We ran MACE-MPA-0 (machine-learned potential) on Al2 Cu1 Ru1 in P6_3mc and found that its elastic constant C44 is 35.55 GPa, its νH is 0.312, its vL (polycrystal) is 5.656 km s⁻¹, its vt (polycrystal) is 2.955 km s⁻¹ and its θD from elastic constants is 403.1 K.
When Ag2SnSb in R3m is calculated with MACE-MPA-0 (machine-learned potential), the elastic constant C44 is 14.01 GPa, the νH is 0.447, the vL (polycrystal) is 2.739 km s⁻¹, the vt (polycrystal) is 0.849 km s⁻¹ and the θD from elastic constants is 98.18 K.
When Ti2CuIn in P4/mmm is calculated with PET-OMat-S (machine-learned potential), the elastic constant C44 is 81.86 GPa, the νH is 0.341, the vL (polycrystal) is 4.673 km s⁻¹, the vt (polycrystal) is 2.297 km s⁻¹ and the θD from elastic constants is 299.9 K.
We ran PET-OMAD-S (machine-learned potential) on H2 Hf1 S1 in R3m and found that its elastic constant C44 is 83.91 GPa, its νH is 0.207, its vL (polycrystal) is 5.622 km s⁻¹, its vt (polycrystal) is 3.418 km s⁻¹ and its θD from elastic constants is 511.6 K.
We ran PET-OMat-S (machine-learned potential) on Al2 Fe3 Ge1 in P-3m1 and found that its elastic constant C44 is 77.62 GPa, its νH is 0.278, its vL (polycrystal) is 6.517 km s⁻¹, its vt (polycrystal) is 3.616 km s⁻¹ and its θD from elastic constants is 527.0 K.
We ran PET-OMAD-S+D3(BJ) (machine-learned potential) on MgZn3S2Te2 in R3m and found that its elastic constant C44 is 10.08 GPa, its νH is 0.358, its vL (polycrystal) is 4.156 km s⁻¹, its vt (polycrystal) is 1.956 km s⁻¹ and its θD from elastic constants is 228.5 K.
When Bi6O8S in R-3 is calculated with PBEsol, the elastic constant C44 is 18.91 GPa, the νH is 0.200, the vL (polycrystal) is 2.700 km s⁻¹, the vt (polycrystal) is 1.654 km s⁻¹ and the θD from elastic constants is 209.3 K.
We ran PET-OMat-S (machine-learned potential) on Hg1 Pb1 S1 Se1 in P3m1 and found that its elastic constant C44 is 14.34 GPa, its νH is 0.341, its vL (polycrystal) is 2.853 km s⁻¹, its vt (polycrystal) is 1.402 km s⁻¹ and its θD from elastic constants is 151.7 K.
We ran PET-MAD-S 1.6+D3(BJ) (machine-learned potential) on As2 Bi3 Ga2 In3 in R3m and found that its elastic constant C44 is 21.52 GPa, its νH is 0.282, its vL (polycrystal) is 3.403 km s⁻¹, its vt (polycrystal) is 1.874 km s⁻¹ and its θD from elastic constants is 197.5 K.
We ran PET-OMat-S (machine-learned potential) on lithium zinc phosphide (LiZnP) in P4/nmm and found that its elastic constant C44 is 22.47 GPa, its νH is 0.303, its vL (polycrystal) is 4.781 km s⁻¹, its vt (polycrystal) is 2.542 km s⁻¹ and its θD from elastic constants is 334.3 K.
When Sc2N in P63mc is calculated with PET-MAD-S 1.6 (machine-learned potential), the elastic constant C44 is 29.51 GPa, the νH is 0.234, the vL (polycrystal) is 6.850 km s⁻¹, the vt (polycrystal) is 4.034 km s⁻¹ and the θD from elastic constants is 529.5 K.
We ran MACE-MPA-0+D3(BJ) (machine-learned potential) on F6 Sr1 V1 Zn1 in P312 and found that its elastic constant C44 is 37.81 GPa, its νH is 0.342, its vL (polycrystal) is 5.186 km s⁻¹, its vt (polycrystal) is 2.542 km s⁻¹ and its θD from elastic constants is 345.7 K.
When Ag2 Ga2 Y1 in I4/mmm is calculated with PET-MAD-S 1.6 (machine-learned potential), the elastic constant C44 is 43.15 GPa, the νH is 0.368, the vL (polycrystal) is 4.060 km s⁻¹, the vt (polycrystal) is 1.855 km s⁻¹ and the θD from elastic constants is 231.9 K.
We ran optPBE-vdW on Au2 K1 Rb1 Se2 in P-3m1 and found that its elastic constant C44 is 12.92 GPa, its νH is 0.321, its vL (polycrystal) is 2.816 km s⁻¹, its vt (polycrystal) is 1.447 km s⁻¹ and its θD from elastic constants is 156.3 K.
When N4 Nb1 Ti1 Zr2 in I4/mmm is calculated with SevenNet-0 (machine-learned potential), the elastic constant C44 is 55.67 GPa, the νH is 0.350, the vL (polycrystal) is 7.679 km s⁻¹, the vt (polycrystal) is 3.689 km s⁻¹ and the θD from elastic constants is 548.3 K.
We ran SevenNet-l3i5 (machine-learned potential) on B1 C1 Co2 In2 Ni4 in I4/mmm and found that its elastic constant C44 is 18.25 GPa, its νH is 0.400, its vL (polycrystal) is 4.691 km s⁻¹, its vt (polycrystal) is 1.916 km s⁻¹ and its θD from elastic constants is 285.4 K.
When Nb2 Ni1 Pt1 in P4/mmm is calculated with PET-OMat-S (machine-learned potential), the elastic constant C44 is 120.0 GPa and the νH is 0.308.
We ran PET-MAD-S 1.6 (machine-learned potential) on Ge4 Pb1 Si3 in R3m and found that its elastic constant C44 is 32.32 GPa, its νH is 0.266, its vL (polycrystal) is 4.722 km s⁻¹, its vt (polycrystal) is 2.666 km s⁻¹ and its θD from elastic constants is 307.1 K.
When Ir4 Nb1 in I4/m is calculated with PET-OMat-S (machine-learned potential), the elastic constant C44 is 212.6 GPa, the νH is 0.256, the vL (polycrystal) is 5.231 km s⁻¹, the vt (polycrystal) is 2.996 km s⁻¹ and the θD from elastic constants is 400.4 K.
We ran HSE06 on SrLaAuGa in F-43m and found that its elastic constant C44 is 28.03 GPa, its νH is 0.306, its vL (polycrystal) is 3.244 km s⁻¹, its vt (polycrystal) is 1.715 km s⁻¹ and its θD from elastic constants is 188.2 K.
We ran PBEsol on Co7 Ir1 in Fm-3m and found that its elastic constant C44 is 173.8 GPa, its max. atomic spin moment ms is 1.890 μB, its νH is 0.275, its vL (polycrystal) is 5.954 km s⁻¹, its vt (polycrystal) is 3.316 km s⁻¹ and its θD from elastic constants is 494.7 K.
When Ca2RhAl3 in R-3m is calculated with MACE-MPA-0 (machine-learned potential), the elastic constant C44 is 47.84 GPa, the νH is 0.247, the vL (polycrystal) is 5.995 km s⁻¹, the vt (polycrystal) is 3.476 km s⁻¹ and the θD from elastic constants is 423.8 K.
When Ga2AlB2N5 in R3m is calculated with PET-OMAD-S (machine-learned potential), the elastic constant C44 is 104.6 GPa, the νH is 0.296, the calculated Vickers hardness (empirical relation) is 16.48 GPa, the vL (polycrystal) is 8.881 km s⁻¹, the vt (polycrystal) is 4.780 km s⁻¹ and the θD from elastic constants is 764.6 K.
We ran PET-MAD-S 1.6 (machine-learned potential) on C1 Nb1 Sn1 Zr1 in P-3m1 and found that its elastic constant C44 is 85.79 GPa, its νH is 0.238, its vL (polycrystal) is 5.297 km s⁻¹, its vt (polycrystal) is 3.104 km s⁻¹ and its θD from elastic constants is 398.0 K.